Al2Cd2O5 [Cc, monoclinic], (411) facet; r²SCAN (remark: may be polar); surface energy 1.38 J/m2